Task: estimate the HSE06@PBE result for the (110) surface of HfSnS4 in Imma (7.7 Å film).
Answer: EA 4.94 eV